Relaxed structures from a DFT study of the aqueous equilibrium [VO(H2O)5]²⁺ + C2H4O7P2⁴⁻ ⇌ [VO(C2H5O7P2)(OH)(H2O)2]²⁻ + 2 H2O; ligand, in any protonation state: 1-hydroxyethane-1,1-diphosphonate

They can include metastable forms and fragments. Learned potentials proposed many of the starting structures.

A dissolved species (2 C, 10 H, 11 O, 2 P and 1 V atoms, charge -2, doublet), relaxed in B3LYP-D4 in a continuum of water:
26
pbc="F F F"
V -1.729 0.623 0.814
O -0.108 1.543 0.067
P 1.162 1.022 -0.664
O 2.197 2.101 -0.836
O 0.757 0.283 -1.952
C 1.803 -0.294 0.492
C 3.197 -0.771 0.097
O 1.894 0.232 1.828
P 0.602 -1.699 0.496
O -0.772 -1.106 0.854
O 0.562 -2.175 -1.033
O 1.021 -2.842 1.359
H 3.902 0.072 0.137
H 3.201 -1.178 -0.924
H 3.546 -1.554 0.786
O -1.639 1.139 2.335
O -3.374 -0.341 0.715
O -1.911 0.344 -1.639
O -2.818 2.295 0.062
H 1.07 0.696 2.051
H 0.578 -1.354 -1.614
H -3.25 -1.288 0.875
H -2.313 -0.511 -1.852
H -0.963 0.281 -1.928
H -2.875 2.147 -0.9
H -3.738 2.336 0.372

A dissolved species (2 C, 8 H, 10 O, 2 P and 1 V atoms, charge -2, doublet), relaxed in B3LYP-D4 in a continuum of water:
23
pbc="F F F"
V 2.053 -0.936 -0.017
O 1.54 0.722 0.938
P 0.384 1.691 0.622
O 0.736 2.464 -0.749
O 0.123 2.716 1.67
C -1.114 0.677 0.236
C -2.344 1.567 0.063
O -1.299 -0.197 1.365
P -0.773 -0.38 -1.281
O 0.788 -0.31 -1.415
O -1.155 -1.799 -0.851
O -1.457 0.187 -2.489
H -2.563 2.091 1.006
H -3.217 0.956 -0.21
H -2.186 2.317 -0.725
O 2.14 -1.766 1.681
O 3.528 -0.771 -0.625
O 1.276 -2.779 -0.586
H 1.026 1.833 -1.438
H -1.35 -1.105 1.006
H 2.225 -1.124 2.402
H 1.35 -3.445 0.118
H 0.289 -2.609 -0.72

A dissolved species (2 C, 10 H, 11 O, 2 P and 1 V atoms, charge -2, doublet), relaxed in B3LYP-D4 in a continuum of water:
26
pbc="F F F"
V 1.68 1.612 0.707
O -2.873 0.912 -0.86
P -2.45 -0.214 0.068
O -3.468 -1.286 0.346
O -1.939 0.348 1.462
C -0.991 -1.073 -0.724
C -0.113 -1.797 0.299
O -1.518 -2.01 -1.682
P -0.02 0.15 -1.69
O 0.342 1.269 -0.711
O 1.156 -0.463 -2.391
O -1.055 0.741 -2.743
H 0.35 -1.1 1.01
H 0.682 -2.355 -0.218
H -0.726 -2.509 0.873
O 2.307 3.085 0.517
O 2.578 0.655 2.064
O 0.111 1.823 1.814
O 2.926 0.433 -0.535
H -1.112 0.966 1.519
H -2.282 -2.447 -1.267
H -1.895 0.954 -2.228
H 2.196 0.718 2.951
H 0.265 1.853 2.77
H 2.45 0.001 -1.293
H 3.4 -0.266 -0.057

A dissolved species (2 C, 8 H, 10 O, 2 P and 1 V atoms, charge -2, doublet), relaxed in B3LYP-D4 in a continuum of water:
23
pbc="F F F"
V 0.691 -0.852 -1.79
O 0.446 -1.776 -0.096
P -0.597 -1.335 0.996
O -1.953 -1.157 0.3
O -0.589 -2.275 2.169
C -0.041 0.361 1.544
C 1.083 0.245 2.57
O -1.155 1.002 2.203
P 0.499 1.457 0.133
O -0.735 1.728 -0.733
O 1.482 0.567 -0.726
O 1.201 2.667 0.683
H 1.377 1.241 2.93
H 0.756 -0.36 3.428
H 1.966 -0.236 2.124
O 1.781 -1.644 -2.633
O -1.217 -1.497 -2.107
O 0.003 0.714 -2.992
H -1.906 1.011 1.588
H -1.692 -1.4 -1.193
H -1.728 -0.997 -2.765
H -0.393 1.293 -2.253
H 0.72 1.243 -3.38

A dissolved species (2 C, 6 H, 9 O, 2 P and 1 V atoms, charge -2, doublet), relaxed in B3LYP-D4 in a continuum of water:
20
pbc="F F F"
V -1.983 0.02 1.391
O -1.634 -0.702 -0.352
P -0.392 -0.881 -1.263
O 0.321 -2.249 -0.848
O -0.703 -0.888 -2.718
C 0.832 0.407 -0.754
C 0.332 1.804 -1.104
O 2.05 0.195 -1.49
P 1.185 0.211 1.07
O -0.195 0.513 1.773
O 2.221 1.211 1.498
O 1.546 -1.261 1.24
H 0.189 1.895 -2.192
H 1.07 2.555 -0.784
H -0.623 2.022 -0.608
O -2.912 1.334 1.252
O -2.542 -1.305 2.505
H 2.458 -0.644 -1.222
H 0.818 -2.104 0.022
H -2.039 -2.133 2.584

A dissolved species (2 C, 8 H, 10 O, 2 P and 1 V atoms, charge -2, doublet), relaxed in B3LYP-D4 in a continuum of water:
23
pbc="F F F"
V 1.4 0.704 -0.144
O 0.735 -0.857 -1.261
P -0.735 -1.286 -1.012
O -0.757 -2.801 -0.512
O -1.656 -1.133 -2.176
C -1.119 -0.21 0.445
C -2.606 -0.052 0.722
O -0.495 1.011 0.079
P -0.137 -0.808 1.923
O -0.558 -0.094 3.176
O 1.305 -0.306 1.442
O -0.15 -2.329 1.965
H -3.057 -1.02 0.991
H -2.765 0.648 1.555
H -3.123 0.336 -0.169
O 3.176 0.214 -0.488
O 1.751 2.382 0.481
O 1.303 1.632 -2.119
H -0.472 -2.831 0.462
H 3.68 0.835 -1.036
H 0.984 2.855 0.843
H 1.212 0.956 -2.81
H 2.084 2.156 -2.361

A dissolved species (2 C, 8 H, 10 O, 2 P and 1 V atoms, charge -2, doublet), relaxed in B3LYP-D4 in a continuum of water:
23
pbc="F F F"
V -0.609 -1.845 0.115
O 0.814 0.247 -2.188
P 1.38 1.228 -1.079
O 0.809 2.637 -1.523
O 2.862 1.239 -0.986
C 0.533 0.811 0.511
C 1.176 1.622 1.639
O 0.657 -0.572 0.752
P -1.315 1.125 0.388
O -1.761 -0.345 -0.022
O -1.592 2.1 -0.749
O -1.882 1.497 1.728
H 2.246 1.38 1.72
H 1.072 2.704 1.463
H 0.684 1.377 2.59
O 0.31 -2.212 -1.42
O -0.157 -2.884 1.57
O -2.103 -2.96 -0.122
H 0.722 -0.729 -1.964
H -0.194 2.626 -1.353
H -0.096 -2.827 -2.053
H -0.756 -3.643 1.663
H -2.798 -2.574 -0.678

A dissolved species (2 C, 6 H, 9 O, 2 P and 1 V atoms, charge -2, doublet), relaxed in B3LYP-D4 in a continuum of water:
20
pbc="F F F"
V -1.989 -0.034 1.377
O -1.63 -0.741 -0.372
P -0.392 -0.94 -1.283
O 0.297 -2.316 -0.874
O -0.7 -0.928 -2.738
C 0.819 0.341 -0.753
C 0.313 1.747 -1.08
O 2.027 0.054 -1.478
P 1.16 0.108 1.069
O -0.205 0.479 1.771
O 2.246 1.061 1.48
O 1.447 -1.377 1.258
H 0.164 1.853 -2.165
H 1.056 2.491 -0.754
H -0.637 1.968 -0.573
O -2.932 1.27 1.24
O -2.53 -1.369 2.485
H 2.705 0.692 -1.2
H 0.779 -2.181 0.009
H -1.997 -2.177 2.582

A dissolved species with 12 outer waters (2 C, 34 H, 23 O, 2 P and 1 V atoms, charge -2, doublet), relaxed in B3LYP-D4 in a continuum of water:
62
pbc="F F F"
V -1.33 0.669 1.356
O -0.241 1.785 0.127
P 1.012 1.454 -0.712
O 1.7 2.731 -1.168
O 0.679 0.476 -1.839
C 2.108 0.528 0.487
C 3.544 0.419 -0.019
O 2.15 1.19 1.761
P 1.351 -1.142 0.696
O -0.118 -0.919 1.079
O 1.408 -1.748 -0.787
O 2.087 -2.044 1.635
H 3.99 1.421 -0.07
H 3.577 -0.027 -1.022
H 4.146 -0.201 0.662
O -0.691 1.146 2.761
O -2.806 -0.452 1.817
O -1.928 -0.172 -0.978
O -2.762 2.086 1.01
H 1.251 1.294 2.131
H 1.104 -1.016 -1.424
H -2.61 -1.395 1.948
H -2.067 -1.146 -0.957
H -1.06 -0.042 -1.422
H -2.625 2.724 0.242
H -3.678 1.72 0.919
O 0.816 -1.048 4.139
H 1.285 -1.466 3.391
H 0.287 -0.343 3.72
O -2.618 3.687 -1.078
H -1.719 4.008 -1.332
H -2.859 2.99 -1.733
O 0.817 -4.613 1.561
H 1.376 -3.808 1.614
H -0.072 -4.273 1.806
O 0.153 -4.244 -1.16
H 0.369 -4.534 -0.244
H 0.637 -3.397 -1.219
O -5.033 0.576 0.907
H -5.182 0.29 -0.007
H -4.285 0 1.245
O -0.116 4.683 -1.762
H 0.573 4.007 -1.539
H 0.085 5.441 -1.194
O 3.701 2.534 -3.014
H 2.976 2.595 -2.344
H 4.26 1.812 -2.694
O -1.573 -3.141 1.893
H -1.982 -3.269 1.012
H -0.956 -2.394 1.723
O 2.841 3.926 1.079
H 2.752 3.089 1.574
H 2.466 3.667 0.208
O -3.373 1.495 -2.594
H -2.937 0.823 -2.013
H -4.324 1.357 -2.47
O -2.251 -2.961 -0.839
H -1.427 -3.474 -1.048
H -2.956 -3.371 -1.362
O 3.728 -3.197 -1.561
H 3.405 -4.11 -1.599
H 2.943 -2.677 -1.297

A dissolved species with 12 outer waters (2 C, 34 H, 23 O, 2 P and 1 V atoms, charge -2, doublet), relaxed in B3LYP-D4 in a continuum of water:
62
pbc="F F F"
V -1.553 0.513 0.382
O 0.105 1.38 -0.359
P 1.414 0.827 -0.983
O 2.438 1.929 -1.139
O 1.076 0.037 -2.255
C 2.083 -0.448 0.202
C 3.405 -1.015 -0.327
O 2.347 0.071 1.501
P 0.82 -1.783 0.335
O -0.526 -1.138 0.664
O 0.765 -2.401 -1.148
O 1.187 -2.881 1.289
H 4.152 -0.211 -0.371
H 3.295 -1.446 -1.33
H 3.774 -1.798 0.352
O -1.513 1.196 1.859
O -3.14 -0.543 0.466
O -1.651 -0.223 -1.877
O -2.619 2.054 -0.518
H 1.691 0.738 1.821
H 0.837 -1.657 -1.808
H -3.952 -0.074 0.225
H -1.815 -1.198 -1.865
H -0.74 -0.113 -2.237
H -3.337 1.816 -1.155
H -2.91 2.764 0.096
O 4.736 1.873 -2.577
H 5.341 2.432 -2.069
H 3.898 1.871 -2.049
O 0.987 2.09 2.695
H 1.372 2.767 2.089
H 0.069 1.939 2.387
O -1.462 -0.806 3.888
H -2.279 -0.696 4.398
H -1.507 -0.113 3.195
O -2.567 3.794 1.569
H -3.23 4.198 2.149
H -2.249 2.992 2.031
O 3.08 -4.768 0.684
H 2.591 -5.601 0.62
H 2.392 -4.091 0.89
O 2.828 -0.452 -4.271
H 2.386 -1.134 -4.797
H 2.2 -0.264 -3.53
O -1.963 -2.989 -1.78
H -1 -3.045 -1.628
H -2.351 -3.153 -0.885
O -1.133 -3.396 2.816
H -0.294 -3.297 2.314
H -1.275 -2.504 3.206
O -3.078 -3.192 0.751
H -3.166 -2.201 0.694
H -2.4 -3.33 1.451
O 2.205 3.829 0.871
H 2.409 3.149 0.184
H 1.341 4.18 0.558
O -3.996 1.035 -2.585
H -4.729 0.427 -2.402
H -3.184 0.478 -2.531
O -0.32 4.159 -0.219
H -0.218 3.188 -0.346
H -1.063 4.233 0.409

A dissolved species (2 C, 10 H, 11 O, 2 P and 1 V atoms, charge -2, doublet), relaxed in B3LYP-D4 in a continuum of water:
26
pbc="F F F"
V 1.765 1.015 -0.274
O 1.456 -0.928 -0.435
P 0.556 -1.818 0.46
O 0.824 -3.283 0.324
O 0.769 -1.331 1.955
C -1.212 -1.466 0.038
C -2.121 -1.989 1.15
O -1.501 -2.198 -1.171
P -1.505 0.356 -0.338
O -0.303 1.134 0.243
O -2.822 0.793 0.252
O -1.448 0.386 -1.879
H -1.922 -3.055 1.344
H -3.172 -1.879 0.849
H -1.967 -1.432 2.083
O 2.072 0.778 1.641
O 0.966 1.153 -2.257
O 1.445 3.098 0.038
O 3.261 1.24 -0.831
H -1.468 -1.537 -1.892
H 1.293 -0.425 1.968
H 0.48 3.22 0.089
H 0.995 2.052 -2.62
H 1.815 1.55 2.166
H 1.76 3.685 -0.669
H -0.016 0.881 -2.232

A dissolved species (2 C, 10 H, 11 O, 2 P and 1 V atoms, charge -2, doublet), relaxed in B3LYP-D4 in a continuum of water:
26
pbc="F F F"
V -1.626 0.675 -0.176
O -0.183 1.03 1.016
P 1.385 0.944 1.12
O 1.98 2.338 1.004
O 1.765 0.147 2.345
C 1.984 0.074 -0.417
C 3.359 -0.558 -0.17
O 2.091 1.074 -1.456
P 0.786 -1.19 -1.027
O -0.523 -0.373 -1.346
O 0.507 -2.157 0.12
O 1.325 -1.808 -2.294
H 3.296 -1.39 0.545
H 4.061 0.189 0.232
H 3.767 -0.942 -1.117
O -3.276 -0.353 -1.091
O -1.774 -1.266 1.07
O -3.016 1.143 1.38
O -1.877 2.061 -0.941
H 2.27 1.916 -0.995
H -3.011 -0.805 -1.91
H -4.031 0.209 -1.332
H -2.488 -1.843 0.762
H -0.919 -1.728 0.805
H -2.946 2.051 1.72
H -2.906 0.562 2.151

A dissolved species (2 C, 8 H, 10 O, 2 P and 1 V atoms, charge -2, doublet), relaxed in B3LYP-D4 in a continuum of water:
23
pbc="F F F"
V -0.57 2.109 0.773
O -1.742 0.513 0.672
P -1.647 -0.702 -0.267
O -2.426 -0.666 -1.536
O -2.192 -1.955 0.593
C 0.136 -1.073 -0.557
C 0.311 -2.362 -1.362
O 0.722 -1.225 0.751
P 0.95 0.4 -1.385
O -0.008 1.586 -1.047
O 2.248 0.595 -0.593
O 1.074 0.178 -2.864
H -0.1 -3.217 -0.804
H 1.381 -2.546 -1.543
H -0.198 -2.297 -2.333
O -0.335 1.709 2.61
O 1.443 2.615 0.901
O -1.455 3.438 0.617
H -1.833 -2.001 1.496
H 1.551 -0.707 0.74
H -1.029 1.126 2.952
H 1.781 2.576 1.81
H 1.937 1.906 0.374

A dissolved species (2 C, 8 H, 10 O, 2 P and 1 V atoms, charge -2, doublet), relaxed in B3LYP-D4 in a continuum of water:
23
pbc="F F F"
V 0.529 -2.055 -0.776
O 0.49 -1.373 1.115
P 0.799 0.031 1.646
O 2.215 0.388 1.949
O -0.106 0.099 2.98
C 0.039 1.265 0.485
C -1.47 1.054 0.371
O 0.27 2.576 1.014
P 0.919 1.077 -1.151
O 1.558 -0.315 -1.108
O -0.176 1.017 -2.302
O 1.828 2.248 -1.314
H -1.942 1.185 1.355
H -1.896 1.786 -0.329
H -1.705 0.045 0.004
O 1.673 -3.17 -1.009
O -0.374 -1.544 -2.413
O -1.079 -2.985 -0.335
H 0.122 0.843 3.564
H 1.088 2.921 0.616
H -0.401 0.028 -2.472
H -1.233 -1.981 -2.509
H -1.15 -3.141 0.619

A dissolved species (2 C, 8 H, 10 O, 2 P and 1 V atoms, charge -2, doublet), relaxed in B3LYP-D4 in a continuum of water:
23
pbc="F F F"
V 0.519 1.457 -1.498
O 1.597 0.332 -0.162
P 1.252 -0.611 0.997
O 1.6 -2.109 0.544
O 1.927 -0.323 2.294
C -0.595 -0.598 1.1
C -1.099 -1.603 2.135
O -1.048 0.697 1.514
P -1.258 -1.048 -0.586
O -0.757 0.171 -1.508
O -2.756 -1.057 -0.583
O -0.534 -2.306 -1.02
H -2.195 -1.538 2.208
H -0.667 -1.378 3.121
H -0.829 -2.632 1.86
O -0.281 2.632 -2.669
O 0.277 2.62 -0.094
O 2.066 1.47 -2.472
H 0.939 -2.394 -0.154
H -0.631 1.416 0.991
H -0.069 2.482 -3.605
H -0.189 3.434 -0.345
H 2.731 0.885 -2.071

A dissolved species (2 C, 10 H, 11 O, 2 P and 1 V atoms, charge -2, doublet), relaxed in B3LYP-D4 in a continuum of water:
26
pbc="F F F"
V -2.579 1.247 -0.47
O 1.955 -3.046 -0.774
P 1.489 -1.514 -1.039
O 0.1 -1.638 -1.606
O 2.551 -0.791 -1.809
C 1.411 -0.759 0.654
C 0.794 -1.708 1.68
O 2.754 -0.463 1.078
P 0.481 0.84 0.606
O -1.005 0.52 0.542
O 0.677 1.439 2.094
O 1.044 1.761 -0.424
H 0.707 -1.213 2.658
H 1.429 -2.597 1.792
H -0.206 -2.029 1.361
O -1.861 0.005 -1.965
O -3.874 0.468 0.109
O -2.382 2.874 0.504
O -3.082 2.31 -1.965
H 2.9 -3.13 -0.564
H 1.575 1.768 2.266
H -1.827 0.367 -2.863
H -1.922 2.738 1.346
H -1.06 -0.594 -1.828
H 3.233 -0.074 0.327
H -3.303 3.218 -1.709

A dissolved species (2 C, 10 H, 11 O, 2 P and 1 V atoms, charge -2, doublet), relaxed in B3LYP-D4 in a continuum of water:
26
pbc="F F F"
V 0.366 1.222 1.505
O 1.363 -0.381 0.793
P 1.203 -1.152 -0.528
O 1.493 -0.119 -1.722
O 2.092 -2.344 -0.67
C -0.559 -1.659 -0.729
C -0.789 -2.235 -2.127
O -0.766 -2.702 0.247
P -1.755 -0.257 -0.332
O -0.884 1 -0.017
O -2.409 -0.733 0.976
O -2.68 -0.009 -1.488
H -0.613 -1.478 -2.904
H -1.826 -2.589 -2.217
H -0.112 -3.084 -2.305
O -0.178 2.998 1.711
O -0.68 0.34 2.603
O 1.873 1.589 2.53
O 1.593 2.163 -0.32
H 1.522 0.815 -1.39
H -1.417 -2.342 0.884
H -0.923 3.2 1.123
H -1.446 -0.125 2.121
H 1.867 2.483 2.907
H 2.492 2.409 -0.048
H 1.17 2.99 -0.603

A dissolved species with 12 outer waters (2 C, 34 H, 23 O, 2 P and 1 V atoms, charge -2, doublet), relaxed in B3LYP-D4 in a continuum of water:
62
pbc="F F F"
V 2.211 0.008 0.024
O 1.937 -1.948 -0.216
P 1.1 -2.925 0.63
O 1.429 -4.371 0.378
O 1.328 -2.554 2.144
C -0.699 -2.631 0.239
C -1.547 -2.772 1.502
O -1.147 -3.632 -0.691
P -0.953 -0.984 -0.586
O -0.016 0.046 0.105
O -2.417 -0.611 -0.426
O -0.521 -1.191 -2.04
H -1.348 -3.732 2
H -2.612 -2.728 1.233
H -1.333 -1.962 2.211
O 2.083 -0.199 2.002
O 1.774 0.13 -2.016
O 2.113 2.1 0.364
O 3.799 0.083 -0.159
H -0.814 -3.396 -1.573
H 1.667 -1.545 2.209
H 1.274 2.555 0.638
H 1.602 1.032 -2.409
H 1.335 0.316 2.36
H 2.73 2.249 1.13
H 0.932 -0.39 -2.17
O 1.554 -5.138 -2.268
H 1.494 -4.859 -1.324
H 1.019 -4.486 -2.745
O -3.245 0.628 1.851
H -2.972 0.13 1.038
H -2.383 0.871 2.253
O -0.831 2.469 -1.161
H -1.757 2.251 -1.43
H -0.504 1.64 -0.742
O -0.059 3.549 1.154
H -0.522 3.38 0.296
H 0.138 4.497 1.182
O 3.715 1.956 2.546
H 3.396 2.426 3.332
H 3.267 1.077 2.573
O -4.381 2.776 0.614
H -3.852 3.563 0.812
H -3.959 2.046 1.14
O -3.369 1.573 -1.704
H -3.083 0.732 -1.261
H -3.826 2.073 -0.991
O 1.155 2.526 -3.057
H 1.846 3.1 -2.656
H 0.377 2.615 -2.455
O 3.151 3.798 -1.604
H 2.845 3.234 -0.859
H 2.971 4.707 -1.319
O -0.12 -6.471 1.212
H 0.429 -5.7 0.93
H 0.409 -6.909 1.894
O -0.536 1.116 2.506
H -0.4 2.061 2.299
H -0.42 0.683 1.62
O -1.77 0.383 -3.921
H -1.322 -0.189 -3.251
H -2.359 0.942 -3.388

A dissolved species with 12 outer waters (2 C, 34 H, 23 O, 2 P and 1 V atoms, charge -2, doublet), relaxed in B3LYP-D4 in a continuum of water:
62
pbc="F F F"
V 1.084 0.796 -0.245
O 0.677 -1.139 -0.438
P -0.001 -2.039 0.615
O 0.181 -3.506 0.331
O 0.593 -1.663 2.029
C -1.809 -1.64 0.656
C -2.428 -2.142 1.959
O -2.426 -2.342 -0.438
P -2.083 0.197 0.388
O -0.742 0.892 0.682
O -3.173 0.699 1.317
O -2.412 0.296 -1.11
H -2.222 -3.215 2.097
H -3.517 -1.997 1.928
H -2.028 -1.597 2.824
O 1.702 0.524 1.627
O -0.033 1.036 -2.005
O 1.065 2.862 0.084
O 2.535 0.855 -0.996
H -2.483 -1.709 -1.179
H 1.12 -0.746 1.977
H 0.174 3.314 0.152
H 0 1.936 -2.424
H 2.673 0.544 1.697
H 1.599 3.345 -0.582
H -0.99 0.811 -1.823
O 0.262 3.468 -3.148
H 1.207 3.582 -2.899
H 0.258 3.413 -4.115
O 2.51 -3.998 -1.088
H 1.687 -3.83 -0.572
H 2.958 -3.124 -1.155
O -4.884 -0.131 -2.087
H -5.151 0.669 -2.564
H -3.966 0.06 -1.756
O -5.717 -0.097 0.632
H -4.825 0.183 0.951
H -5.588 -0.14 -0.339
O 1.798 -4.757 -3.621
H 2.062 -4.489 -2.705
H 2.406 -5.476 -3.85
O -2.118 2.86 2.682
H -2.533 2.071 2.254
H -1.234 2.542 2.982
O 4.579 0.888 0.979
H 4.777 1.801 1.235
H 4.019 0.972 0.182
O 3.903 -1.593 -1.405
H 4.614 -1.53 -0.749
H 3.388 -0.767 -1.282
O 2.779 3.449 -2.021
H 3.62 3.929 -2.059
H 2.998 2.513 -1.833
O 0.437 2.03 3.489
H 0.99 2.81 3.647
H 0.92 1.511 2.79
O -1.3 4.036 0.364
H -1.635 3.675 1.229
H -1.234 4.993 0.493
O -0.005 -5.41 2.277
H 0.889 -5.772 2.357
H 0.07 -4.712 1.583

A dissolved species with 12 outer waters (2 C, 32 H, 22 O, 2 P and 1 V atoms, charge -2, doublet), relaxed in B3LYP-D4 in a continuum of water:
59
pbc="F F F"
V -1.121 1.607 1.089
O -1.776 -0.247 0.881
P -1.041 -1.481 0.342
O -1.565 -2.049 -0.944
O -1.116 -2.584 1.476
C 0.748 -1.065 0.156
C 1.562 -2.265 -0.326
O 1.186 -0.648 1.467
P 0.969 0.436 -0.93
O -0.309 1.28 -0.678
O 2.177 1.148 -0.328
O 1.082 0.03 -2.382
H 1.496 -3.083 0.406
H 2.619 -1.978 -0.433
H 1.2 -2.629 -1.295
O -0.994 1.175 2.963
O 0.528 2.787 1.29
O -2.352 2.61 0.886
H -1.12 -2.173 2.413
H 1.903 0.002 1.329
H -0.357 1.714 3.454
H 0.738 3.229 2.162
H 1.331 2.417 0.855
O 4.639 0.232 -1.046
H 3.74 0.559 -0.791
H 4.494 -0.694 -1.291
O 1.641 -2.155 3.726
H 2.315 -1.683 4.237
H 1.587 -1.674 2.867
O -3.129 2.071 4.352
H -2.383 1.643 3.851
H -2.965 1.854 5.282
O -2.125 4.439 3.279
H -2.208 4.118 2.363
H -2.528 3.703 3.798
O 2.599 0.615 -4.621
H 2.152 0.459 -3.759
H 1.923 0.337 -5.27
O 0.53 -2.246 -3.911
H 0.424 -1.778 -4.762
H 0.698 -1.517 -3.276
O -0.999 0.919 -3.991
H -1.742 0.383 -3.626
H -0.247 0.691 -3.396
O -1.202 -4.661 -1.684
H -1.326 -3.725 -1.397
H -1.542 -5.187 -0.946
O -2.963 -0.629 -2.795
H -3.331 -1.298 -3.392
H -2.463 -1.146 -2.115
O -1.045 -1.416 3.8
H -1.021 -0.46 3.522
H -0.11 -1.638 4.008
O 0.599 4.129 3.557
H -0.384 4.268 3.551
H 0.785 3.643 4.375
O 0.265 -0.322 -6.038
H -0.32 0.17 -5.404
H -0.147 -0.237 -6.911

A dissolved species with 12 outer waters (2 C, 32 H, 22 O, 2 P and 1 V atoms, charge -2, doublet), relaxed in B3LYP-D4 in a continuum of water:
59
pbc="F F F"
V -0.118 1.793 0.745
O -1.405 0.304 0.594
P -1.362 -0.878 -0.39
O -2.209 -0.775 -1.617
O -1.834 -2.162 0.428
C 0.432 -1.154 -0.766
C 0.695 -2.486 -1.462
O 1.023 -1.11 0.544
P 1.051 0.306 -1.754
O 0.203 1.474 -1.168
O 2.518 0.54 -1.387
O 0.782 0.1 -3.225
H 0.399 -3.319 -0.809
H 1.767 -2.585 -1.69
H 0.135 -2.558 -2.404
O 0.308 1.273 2.508
O 1.881 2.33 0.653
O -1.037 3.123 0.851
H -1.415 -2.23 1.352
H 2.007 -1.123 0.505
H -0.393 0.781 2.978
H 2.413 2.048 1.44
H 2.291 1.862 -0.119
O -3.287 2.079 2.541
H -3.573 2.774 3.154
H -2.611 2.507 1.982
O -1.931 0.035 3.816
H -1.941 0.219 4.767
H -2.475 0.749 3.398
O -1.813 0.742 -3.92
H -2.139 0.281 -3.119
H -0.844 0.6 -3.823
O 4.588 -0.381 -2.874
H 5.04 0.393 -3.24
H 3.842 -0.01 -2.335
O -2.238 -4.648 -0.836
H -2.101 -3.814 -0.336
H -3.06 -5.018 -0.481
O 2.621 -1.361 -4.666
H 3.417 -1.105 -4.152
H 1.906 -0.872 -4.196
O 2.887 1.062 2.818
H 3.241 1.504 3.603
H 1.888 1.051 2.912
O -2.709 -3.049 -3.149
H -2.583 -3.724 -2.451
H -2.531 -2.21 -2.67
O -3.008 3.279 -1.21
H -3.743 3.778 -0.825
H -2.339 3.243 -0.496
O 3.76 -0.664 0.742
H 3.489 -0.137 -0.044
H 3.579 -0.076 1.505
O -0.764 4.536 3.311
H -0.414 3.854 3.903
H -0.856 4.075 2.452
O -0.588 -2.131 2.706
H -1.031 -1.372 3.151
H 0.191 -1.745 2.258
